Q: What does r2SCANh give for Mg3Zn12SnSe16 (I-4m2)?
A: The volume per atom is 24.2 Å³/atom.

Task: estimate the DFT-r2SCAN result for CaCu4Ga2 (P42/mnm).
Answer: net magnetization 0.00 μ_B/atom